## WC-type molybdenum monophosphide(11-20) slab, 4.9 Å slab
DFT-PBE results
work function: 4.75 eV